DFT results

* SrF$_{2}$ in P-62m, No. 189, at 300 K: r2SCAN third-order anharmonic force in classically sampled thermal configurations as a percent of the harmonic force 19, percent 4-phonon contribution to τ⁻¹ of heat-carrying phonons 14, percentage of κ$_{lat}$ carried by phonon coherences 20
* NaAg$_{3}$O$_{2}$ in Ibam, No. 72, at 300 K: r2SCAN third-order anharmonic force in classically sampled thermal configurations as a percent of the harmonic force 24, percent 4-phonon contribution to τ⁻¹ of heat-carrying phonons 27, percentage of κ$_{lat}$ carried by phonon coherences 9
* Li2SrSnS4 in I-42m, at 600 K: r2SCAN third-order anharmonic force in classically sampled thermal configurations as a percent of the harmonic force 27, percent 4-phonon contribution to τ⁻¹ of heat-carrying phonons 17, percentage of κ$_{lat}$ carried by phonon coherences 18
* CsAuPSeS$_{2}$ in C2/m, No. 12, at 300 K: r2SCAN+rVV10 third-order anharmonic force in classically sampled thermal configurations as a percent of the harmonic force 19, percent 4-phonon contribution to τ⁻¹ of heat-carrying phonons 9, percentage of κ$_{lat}$ carried by phonon coherences 8